formula	symmetry	method	result
monoclinic La-Ru-Zn compound La2RuZn2	C2/m	r²SCAN	interband ε2 (0.5 eV) 71; interband ε2 (0.75 eV) 46; interband ε2 (1 eV) 37; interband ε2 (1.25 eV) 32; interband ε2 (1.5 eV) 30; interband ε2 (2 eV) 22
rhombohedral actinium nickel selenide (Ac2Ni2Se)	R-3m	r²SCAN+rVV10	interband ε2 (0.5 eV) 22; interband ε2 (0.75 eV) 13; interband ε2 (1 eV) 15; interband ε2 (1.25 eV) 20; interband ε2 (1.5 eV) 17; interband ε2 (2 eV) 10
Ca2Cu5Au5	Pmmm	r²SCAN	interband ε2 (3 eV) 7.3; interband ε2 (5 eV) 4.0
Y4CTe2Se	P2/m	r²SCAN	interband ε2 (0.5 eV) 21; interband ε2 (0.75 eV) 13; interband ε2 (1 eV) 8.7; interband ε2 (1.25 eV) 6.3; interband ε2 (1.5 eV) 6.5; interband ε2 (2 eV) 6.8
hexagonal Bi3OTe3	P63/m	r²SCAN+rVV10	interband ε2 (3 eV) 23; interband ε2 (5 eV) 2.7
V2CS	R-3m	r²SCAN	interband ε2 (0.5 eV) 66; interband ε2 (0.75 eV) 53; interband ε2 (1 eV) 49; interband ε2 (1.25 eV) 29; interband ε2 (1.5 eV) 25; interband ε2 (2 eV) 17
tetragonal iron rhodium zinc silicide (FeRh4Zn2Si)	P4/mmm	r²SCAN	interband ε2 (0.5 eV) 31; interband ε2 (0.75 eV) 26; interband ε2 (1 eV) 24; interband ε2 (1.25 eV) 24; interband ε2 (1.5 eV) 24; interband ε2 (2 eV) 24
trigonal Pt-Cu-Ag compound Pt3Cu2Ag	P-3m1	r²SCAN	interband ε2 (0.5 eV) 51; interband ε2 (0.75 eV) 45; interband ε2 (1 eV) 37; interband ε2 (1.25 eV) 26; interband ε2 (1.5 eV) 20; interband ε2 (2 eV) 16
tetragonal titanium vanadium hydride (TiVH4)	P4/mmm	r²SCAN	interband ε2 (3 eV) 10; interband ε2 (5 eV) 4.4
Mg5Pd10Si16	F-43m	r²SCAN	interband ε2 (0.5 eV) 36; interband ε2 (0.75 eV) 12; interband ε2 (1 eV) 15; interband ε2 (1.25 eV) 21; interband ε2 (1.5 eV) 23; interband ε2 (2 eV) 22
tetragonal calcium iridium indium boride (Ca2Ir5InB2)	P4/mbm	r²SCAN	interband ε2 (3 eV) 12; interband ε2 (5 eV) 8.3
hexagonal holmium copper germanide (HoCuGe)	P63mc	r²SCAN	interband ε2 (0.5 eV) 5.8; interband ε2 (0.75 eV) 12; interband ε2 (1 eV) 11; interband ε2 (1.25 eV) 13; interband ε2 (1.5 eV) 24; interband ε2 (2 eV) 35
tetragonal Mg-Hf-Cu-In compound MgHfCuIn	P4mm	r²SCAN	interband ε2 (3 eV) 23; interband ε2 (5 eV) 5.9
orthorhombic Sc-Zr-Rh compound ScZr5Rh6	Cmmm	r²SCAN	interband ε2 (0.5 eV) 41; interband ε2 (0.75 eV) 26; interband ε2 (1 eV) 19; interband ε2 (1.25 eV) 18; interband ε2 (1.5 eV) 13; interband ε2 (2 eV) 10
BiCoS2	R-3m	r²SCAN	interband ε2 (3 eV) 12; interband ε2 (5 eV) 5.4
monoclinic La-Ir-Sn compound LaIr2Sn2	P21/m	r²SCAN	interband ε2 (3 eV) 11; interband ε2 (5 eV) 8.0